crystal  system  functional  remark  result
amorphous-phase InGaZnO₄  O atom (bonded to 2 In, 1 Ga and 1 Zn; 3.27 Å from the defect) at an O vacancy (charge 0; the missing O was bonded to 2 In and 1 Zn; nearest metals In at 1.8 Å, In at 1.8 Å, Zn at 2.9 Å, Zn at 3.4 Å and Ga at 3.6 Å)  DFT-r2SCAN  such values missed their lab check; a learned potential made the glass  ¹⁷O quadrupolar coupling constant C_Q -3.40 MHz; asymmetry parameter of the nuclear quadrupole interaction 0.27
six-coordinated surface site of GaF₃(01-12)  reaction Ga(CH3)* + 2 F* → Ga vacancy + GaF2(CH3)(g) at a top Ga atom (originally bonded to 6 F), surface area of 2.01 nm² per cell  RPBE//r²SCAN+rVV10  not checked against measurements; a state may be metastable  desorption energy (E_des) of the etch product 1.76 eV